PBE gives Li2HSeCl in Imma an electron effective mass of 0.49 m_e.